DFT results

Compound  Symmetry  Theory  Electron effective mass m* [m₀]
B3P2N  P3m1  HISS  0.48